* gas-phase ligand exchange Sn(N(CH3)2)4 + BH3 → SnH(N(CH3)2)3 + BH2N(CH3)2: ωB97X-D3(BJ) Sn–N bond distance (reacting bond, first reactant) 2.01 Å, Mayer's bond order for the reacting tin-nitrogen bond in the first-listed reactant 0.87, q(Sn) (Hirshfeld, reactant 1) 0.66 e, d(B–H) of the reacting bond in the second reactant 1.20 Å, Mayer bond order (MBO) of the reactive B–H bond in the second reactant 0.98, Hirshfeld charge on B in the second reactant 0.18 e